First-principles data

Q: What does r2SCAN meta-GGA give for the Cu–Ca complex (Cu_i–Ca_Hf) in monoclinic HfO2 (in the q = +1 charge state) (remark: such values missed their lab check)?
A: The O 1s XPS binding energy shift from the pristine host (initial-state approximation, one atom 5.7 Å away from the defect center) is 0.46 eV.

Q: What does rev-vdW-DF2 give for the Au_n cluster (n = 6) adsorbed on a 1T-phase PtSe2 monolayer (not reacted with the substrate) (remark: the same calculation in r2SCAN+rVV10 missed its lab check; the flat form isn't level)?
A: The E(heaped or upright) − E(flat-lying) is 0.03 eV.

Task: estimate the optB88-vdW//rev-vdW-DF2 result for the decomposition of surface-bound CH3OH to surface-bound CH3O and H on Rh(211) with 2.8 coadsorbed CH2CHCH2 per nm² (A = 1.07 nm²) (remark: not checked against measurements).
Answer: energy of reaction with all species adsorbed separately -0.23 eV

Task: estimate the rev-vdW-DF2 result for an ordered monolayer of the sulfonic acid C8H18O3S (R-SO3H → RSO3* + H*, R = octyl, H* on a surface anion) on adsorbate-free rutile-type SnO2(110) (grafting density 4.66 molecules/nm², 2 per simulation cell) (remark: sensitive to the slab's thickness; not every molecule is bonded to the surface).
Answer: number of gauche defects in the tails 0 per cell, average number of bonds between adsorbate and surface, N_b 1 per molecule and mean bonding distance between oxygen in the molecule and tin in the surface 2.15 Å

Task: estimate the HSE06 + a hydrogenic model with r²SCAN's band mass result for a Cd dopant on an Al site (Cd_Al) in ordered AlSb0.75As0.25 (P-43m, no. 215) (ordered alloy) (remark: spin-orbit coupling matters here, and is left out; not converged with the cell's size; not checked against measurements).
Answer: (0/−1) thermodynamic transition level above the valence band edge 0.06 eV and (0/−1) thermodynamic transition level below the conduction band edge 1.37 eV

Task: estimate the r2SCAN meta-GGA result for an ordered alloy formed by replacing 1 out of every 16 Cu atoms with S in Cu (Fm-3m, no. 225) (charge-neutral Cu15S supercell (Im-3m) under uniaxial tensile stress along [110]).
Answer: ε_trans (⊥ load, ⊥ [001]) at ε_axial = +10% 2.4 %

Q: What does HSE06 hybrid DFT give for the Mg–In complex (Mg_Ga–In_Ga) in Ga1 N1 (charge 0, spin 1/2, about C1 symmetry, nucleus: Mg with 4 N at 2.03 to 2.05 Å, part of the defect, 2.05 Å from the atom with the most spin) (remark: may not be the lowest state of this charge; the cell is far too small for this state; sensitive to the k-mesh)?
A: The ²⁵Mg NQCC is 2.47 MHz, the η is 0.70, the spin density integrated over the atom's Voronoi cell is 0.000 electrons, the s-projected spin magnetization within the atom's PAW sphere is -0.001 electrons and the d-orbital spin population in the atom's PAW sphere is 0.001 electrons.

Q: What does harmonic transition-state theory on r²SCAN+rVV10//rev-vdW-DF2 give for AlH(CH3)2* → Al(CH3)2* + H* on Al/Ni-terminated NiAl(110) with 3.7 (Cp) per nm² already adsorbed (A = 1.64 nm²) (remark: the same calculation in rev-vdW-DF2 missed its lab check on clean surfaces' barriers; the layer rearranges into a higher form than its reference, and a lower one may exist)?
A: The log10(k_f/s⁻¹) at 200 °C is 9.9, the log10(k_f/s⁻¹) at 300 °C is 10.5 and the log10(k_f/s⁻¹) at 400 °C is 11.0.

Q: What does r2SCAN meta-GGA give for Al1 Ti1 (P4/mmm, no. 123) (L1_0 structure under [110] compression, free to relax in all other stress components)?
A: The transverse strain along [001] at 0.8% compressive strain is 0.3 %, the transverse strain along [001] at 2% compressive strain is 0.8 %, the transverse strain along [001] at 4% compressive strain is 1.6 %, the transverse strain along [001] at 6% compressive strain is 2.4 %, the transverse strain along [001] at 8% compressive strain is 3.2 % and the transverse strain along [001] at 10% compressive strain is 4.2 %.

Task: estimate the HSE06 ΔSCF result for an added In atom (bonded to 1 H at 1.98 Å and 3 Si at 2.50 to 2.53 Å; 3.9 Å into the Si from the interface) at In on Si's site with added H (charge 0; 3.2 Å into the Si from the interface) in a stack of SiO2 film on the Si(001) substrate (remark: atoms' shifts narrowly missed their lab check; one small model of the interface).
Answer: difference of the In 3d binding energy from that of gaseous InCl3 (the solid's counted from the valence band maximum of Si, and the gas's from the vacuum level) -9.72 eV

Q: What does DFT (PBEsol) give for the band of the Si-O stretch of O bonded to Hf and Si (mixed with the Hf-O stretch of O bonded to Hf and Si; one mode per cell) at the reacting site after the step O-Hf(C5H5)(NMe2)(OH)* + H2O → O-Hf(C5H5)(OH)2* + HNMe2 (earlier: HfCp(NMe2)3 binds at O-H and loses NMe2 as HNMe2, then H2O replaces the grafted group's NMe2 with OH, releasing HNMe2) on (101) surface of α-cristobalite SiO2 with 4.9 Q³ silanols/nm² (simulation cell of 1.6 nm²) (remark: not checked against measurements; the product may have lower forms; rough, from few k-points)?
A: The total in-plane IR intensity per cell (both components added) is 45 km/mol.

Q: What does rev-vdW-DF2//r²SCAN+rVV10 give for a neutral C atom on P's site in clean GaP(110) surface (surface supercell of 1.25 nm²) (remark: r2SCAN+rVV10 missed its lab check)?
A: The ΔE_seg(L6→L1, the top layer), negative for favourable segregation is 0.21 eV, the segregation energy from the 6th to the 2nd atomic layer, negative if favorable is -0.10 eV, the 6th-to-3rd-layer segregation energy, negative when segregation is favoured is 0.09 eV and the ΔE_seg (L6 → L4), <0 favourable is -0.03 eV.

Q: What does LAK on r²SCAN geometries give for a Zn atom (bonded to 4 O at 1.87 to 2.14 Å) in a-GaZnO (Ga:Zn = 1:5) (melt-quench model no. 6, without defects) (remark: such values missed their lab check; a learned potential made the glass)?
A: The ⁶⁷Zn NMR quadrupolar coupling parameter C_Q is 34.9 MHz.

Task: estimate the HSE06 on r²SCAN geometries result for an O atom (bonded to 3 In and 1 Zn; 3.05 Å from the defect) at an O vacancy (charge +2; the missing O was bonded to 2 In and 1 Ga; nearest metals Ga at 2.2 Å, In at 2.3 Å, In at 2.4 Å, Zn at 3.0 Å and In at 3.0 Å) in amorphous In-Ga-Zn oxide (In:Ga:Zn = 4:1:1) (remark: such values missed their lab check; a learned potential made the glass; includes a lasting rearrangement of the glass).
Answer: electric quadrupole coupling constant C_Q of the O-17 nucleus 4.58 MHz

Q: What does r²SCAN on PBEsol geometries give for randomly placed Cu vacancies in Cu2Al3 (P-3m1) (6.0 per 100 lattice sites, or 15% of the Cu sites)?
A: The density of states at the Fermi level is 0.23 states/(eV atom).

Q: What does RPBE give for the perfect bcc lattice of tungsten (uniaxial tension normal to (112) at 0 K, lateral lattice fixed, no shear, minimal cell (slip suppressed)) (remark: not checked against measurements)?
A: The ideal strength in tension, taken as the highest normal stress is 46.7 GPa.

Task: estimate the r²SCAN molecular dynamics result for one impact of a neutral 25 eV Cl atom on reconstructed β-Si3N4(0001) surface, free of adsorbates (normal incidence, aim offset 0.1 Å from the highest Si atom, miss distances 0.10 Å from Si 0.6 Å under the top and 1.66 Å from N at the top, slab 0 K, depth below the host's highest atom, negative above) (remark: one trajectory, not a mean).
Answer: net potential-energy increase ΔE_p after 0.8 fs -0.27 eV, net potential-energy increase ΔE_p after 6.1 fs -0.47 eV, net potential-energy increase ΔE_p after 11.5 fs -0.75 eV, net potential-energy increase ΔE_p after 16.8 fs 1.05 eV, net potential-energy increase ΔE_p after 22.3 fs 13.92 eV and net potential-energy increase ΔE_p after 29.6 fs 8.94 eV

Task: estimate the r2SCAN meta-GGA result for Be on Ta's site in amorphous Ta50Si20N30 (mean over sites) (remark: not checked against measurements; a learned potential made the glass; some hops differ from the host atom's; only 2 sites gave a value; sites were chosen for an easy hop of the host's atom).
Answer: solute–vacancy binding energy for an adjacent Ta vacancy (positive = attraction) -0.18 eV and activation energy of the vacancy hop relative to that of Ta itself (difference in barriers minus vacancy binding) -1.39 eV

Task: estimate the r2SCAN meta-GGA result for Cl on the Si site at the Pnma NiSi(010)/Ta-terminated WC-type TaN(0001) coincidence interface (A = 1.42 nm² per solute, coincidence lattice of 5:19 surface meshes, azimuthal rotation 7.4°, TaN strained by 3.5% and -3%) (remark: not checked against measurements; an idealized interface, with no sites tried inside the TaN).
Answer: ΔE_seg for the lowest-energy segregation site, bulk NiSi substitutional reference (negative = attractive) -1.39 eV

Q: What does r²SCAN molecular dynamics give for one impact of a neutral 35 eV Ar atom on bare MgO(100) (incident along the normal, aimed at a point 0.1 Å from the middle of the widest gap between the top atoms, on a line that passes 1.40 Å from O at the top and 1.45 Å from Mg at the top, slab at 0 K) (remark: the total energy wasn't well conserved; one trajectory, not a mean)?
A: The final KE of the retained atoms (t = 361 fs) is 8.99 eV, the end-of-run PE gain (after 361 fs) is 8.48 eV and the dissipated energy E_diss from damping that mimics the surrounding solid (end of run, 361 fs) is 11.54 eV.

Task: estimate the rev-vdW-DF2 result for the band of the Si-O stretch of O bonded to Hf and Si (mixed with the symmetric Hf-O stretch of O bonded to Hf and Si; the higher in wavenumber of 2 such; one mode per cell) at the reacting site after the step O-H* + O-HfCl3* → (O)2HfCl2* + HCl (earlier: HfCl4 binds at O-H and loses Cl as HCl) on Si(100)-(2×1):H,OH (one of each per dimer, OH at the same end of every dimer in a row) (simulation cell of 1.2 nm²) (remark: the product may have lower forms).
Answer: avg. bond length (stretching bonds) 1.687 Å

Q: What does PBEsol on HSE06 geometries give for W on Hf's site next to interstitial O in HfZrO4 (Pc) (polar orthorhombic phase, Hf and Zr in alternate (001) planes, charge -2, spin 1, about C1 symmetry, nucleus: Zr with 8 O at 2.06 to 2.87 Å, 3.51 Å from the atom with the most spin) (remark: hardly checked against measurements for such a metal; the isotropic part lacks core polarization)?
A: The axial hyperfine parameter b of ⁹¹Zr (defined by A∥ = a + 2b) is -0.26 MHz.

Task: estimate the HSE06 hybrid DFT result for a Ru dopant on an Al site (Ru_Al) in Al1 N1 (charge 0, spin 1/2, about C1 symmetry, nucleus: Al with 4 N at 1.88 to 1.91 Å, 3.21 Å from the atom with the most spin) (remark: the isotropic part lacks core polarization).
Answer: isotropic hyperfine parameter a for ²⁷Al 10.1 MHz and ²⁷Al dipolar hyperfine coupling b (A_∥ = a_iso + 2b) 0.75 MHz

Q: What does ωB97X-D3(BJ) give for the gas-phase reaction RuOF4 + (CH3)3CNH2 → RuO((CH3)3CNH)F3 + HF?
A: The activation entropy at 298 K and 1 bar relative to the separated reactants on the singlet surface is -182.1 J/(mol K) and the vibrational zero-point component of Δ‡H on the singlet PES referenced to the separated reactants is -4.4 kJ/mol.

Q: What does r²SCAN with semicore states give for an O atom (bonded to 2 In and 2 Zn at 1.97 to 2.27 Å) in a-InZnO (In:Zn = 2:1) (melt-quench model no. 3, without defects) (remark: such values missed their lab check; a learned potential made the glass)?
A: The electric quadrupole coupling constant C_Q of the O-17 nucleus is 3.83 MHz.

Task: estimate the HSE06-D3(BJ)//r²SCAN+rVV10 result for the etch step (*Ge)3Ge(OH) + H2O(g) + H2O(g) → (*Ge)2Ge(OH)2 + *GeH + H2O(g) (H2O breaking the Ge-Ge back bond, with a second H2O as the proton's relay) on Ge(111) surface with each topmost Ge atom bonded to one H atom (in-plane cell area of 1.25 nm²) (remark: not checked against measurements).
Answer: co-adsorption energy of the two reactant molecules (negative if bound) -0.87 eV, energy of the separated products relative to the separated reactants 0.85 eV, E(separated products) − E(separated reactants) at the best site found 0.77 eV, final-state energy relative to the separated reactants (products still adsorbed) 0.53 eV and E_des of the gaseous product 0.32 eV

Task: estimate the LAK on r²SCAN geometries result for an O atom (bonded to 1 Ga and 2 Zn; 3.33 Å from the defect) at an O vacancy holding one H (charge +1; as H on metal; the missing O was bonded to 1 Ga and 3 Zn; nearest metals Zn at 1.9 Å, Zn at 1.9 Å, Ga at 2.0 Å, Zn at 2.4 Å and Zn at 3.7 Å) in a-GaZnO (Ga:Zn = 1:1) (remark: such values missed their lab check; a learned potential made the glass).
Answer: electric quadrupole coupling constant C_Q of the O-17 nucleus 5.04 MHz

Q: What does HSE06 on r²SCAN geometries give for an O atom (bonded to 4 In; 3.18 Å from the defect) at an O vacancy with one H 2.8 Å away (charge -1; as H on metal; the missing O was bonded to 3 In; the metals nearest to the vacant site are In at 1.6 Å, In at 1.8 Å, In at 2.3 Å, In at 3.2 Å and Ga at 3.6 Å) in a-In–Ga–Zn–O with cation ratio In:Ga:Zn = 3:1:1 (remark: such values missed their lab check; a learned potential made the glass; it may ionize in a larger cell; metals trap two of the electrons, and in HSE06 such forms are almost never as stable as charge +1)?
A: The electric quadrupole coupling constant C_Q of the O-17 nucleus is 1.73 MHz.

Q: What does r²SCAN+rVV10 give for AbC/BcA-stacked HfSSe over ZrS2 (S, Hf and Se planes from the bottom up) (sites labeled bottom to top, uppercase for anions and lowercase for cations, strained to the same lattice parameter) (remark: not checked against measurements)?
A: The vacuum-aligned VBM at Γ (upper-side vacuum) is -6.144 eV, the proportion of the valence-band-edge state localised in layer 1 from the bottom is 0.00 %, the proportion of the valence-band-edge state localised in layer 2 from the bottom is 100 %, the conduction band minimum at M relative to the top vacuum level is -5.363 eV, the wavefunction weight on layer 1 from the bottom at the conduction band edge E_c is 88 % and the wavefunction weight on layer 2 from the bottom at the conduction band edge E_c is 12 %.

Q: What does TASK give for In on Al's site near the interface of Al2O3 on As-terminated In0.5Ga0.5As(001) (0.2 Å into the amorphous Al2O3 from interface 1, the upper As-terminated (001) face of In0.5Ga0.5As against Al2O3, at a site bonded to 1 As + 4 O) (remark: one site in one model; shallow levels aren't counted; includes a wider rearrangement of the stack)?
A: The stable charge state at the VBM of In0.5Ga0.5As is 0.00 e and the stable charge q at the In0.5Ga0.5As conduction-band edge Fermi level position is -2 e.

Task: estimate the harmonic transition-state theory on rev-vdW-DF2 result for the reaction Ni(Me-amd)* → Ni* + Me-amd* on Ni/Si-terminated NiSi(010) (axes b < a < c) (Me-amd: N,N'-dimethylacetamidinate) (remark: this method missed its lab check on barriers; the barrier may be too low, as DFT didn't follow the whole path).
Answer: log10(k_f/s⁻¹) at 200 °C 8.0, log10(k_f/s⁻¹) at 300 °C 8.9, log10(k_f/s⁻¹) at 400 °C 9.6 and 300 °C reverse rate constant per site at unit coverages, log10(k/s⁻¹) 6.7

Task: estimate the BEEF-vdW on rev-vdW-DF2 geometries result for an ordered monolayer of the silanetriol C18H40O3Si (O-H* + R-Si(OH)3 → O-Si(OH)2R* + H2O, R = octadecyl) on hydroxylated α-Al2O3(1-102) with 4.1 terminal and 4.1 bridging OH per nm² (grafting density 4.11 molecules/nm², 1 per simulation cell) (remark: this kind of calculation missed its lab check; such changes were mostly too negative; the silanes aren't cross-linked).
Answer: surface-dipole contribution to the work function change on coating (vacuum-level step, no band bending) -0.15 eV